Calculated properties

- Ti3Sb (Pm-3n), (100) surface: DFT (r2SCAN) work function 3.39 eV
- tetragonal Al2SiS (No. 122): hybrid DFT (HSE06) energy of formation -0.43 eV per atom
- rhombohedral Li3Zr4Ni4In3Pb (No. 160): hybrid DFT (HSE06) computed least direct gap 0.72 eV, density 7.87 g/cm³, energy above competing phases 20 meV/atom
- tetragonal KAuH3 (No. 139): r2SCAN+rVV10 volume 13.8 Å³ per atom
- orthorhombic IrOs2Te6 (No. 62), compare: mixture: RPBE volume in RPBE 24.76 Å³ per atom, formation energy in RPBE -0.076 eV per atom
- Li3Pd2CuH9 (P-3m1), spin-orbit: if heavy: DFT (r2SCAN) logarithmic mean energy of the phonons that couple in r2SCAN, with any correction for spin-orbit coupling 53.8 meV, London penetration depth without defects in r2SCAN, with any correction for spin-orbit coupling 41 nm, coherence length without defects in r2SCAN, with any correction for spin-orbit coupling 93 nm, spread of the superconducting gap over the Fermi surface in r2SCAN, with any correction for spin-orbit coupling 34 %, product of λ and the phonons' mean square energy in r2SCAN, with any correction for spin-orbit coupling 5664 meV²
- orthorhombic YHfOF5 (No. 26): DFT (r2SCAN) highest zone-centre line's slope with pressure -2.34 cm⁻¹ per GPa, highest zone-centre line's Grüneisen parameter -0.26, slope with pressure of the highest Raman-active line -2.34 cm⁻¹ per GPa, least Grüneisen parameter of a zone-centre line above 50 cm⁻¹ -0.26, bulk modulus under hydrostatic pressure 95 GPa, highest vibration at Γ, without the longitudinal shift 851 cm⁻¹
- monoclinic Si2TeS3 (No. 5): DFT (r2SCAN) net moment 0.00 μB per atom
- orthorhombic Al2Si (No. 71): DFT (r2SCAN) spin polarisation of the current, negative for the minority spin 0.00 %, lowest plasma frequency of any direction 11.70 eV, highest plasma frequency of any direction 12.92 eV, resistivity times mean free path 5.1 10⁻¹⁶ Ω m², resistivity times mean free path, along the best axis 4.9 10⁻¹⁶ Ω m², resistivity times mean free path, along the worst axis 5.6 10⁻¹⁶ Ω m²
- orthorhombic YHfN2 (No. 59): DFT (r2SCAN) density 9.50 g/cm³, energy above competing phases 34 meV/atom, cohesive energy 6.96 eV/atom, states at Fermi level 0.21 per eV per atom
- trigonal Ga4Ge3SiSe4 (No. 164): r2SCAN+D4 computed band gap 0.97 eV
- Zr6InSb (Pm-3), (221) surface: DFT (r2SCAN) work function 3.62 eV